Computed values

crystal  space group  system  theory  remark  isotropic ¹³C hyperfine coupling constant [MHz]  anisotropic ¹³C HFC A_aniso (A∥ = A_iso + 2A_aniso) [MHz]
C  Fd-3m  Ir on C's site, charge 0, spin 1/2, about C3v symmetry, nucleus: C with 4 C at 1.51 to 1.55 Å, 3.83 Å from the atom with the most spin, mean of 3 alike  r2SCAN on HSE06 geometries  in a test radical the isotropic part was over 25% off the all-electron value  39.9  2.89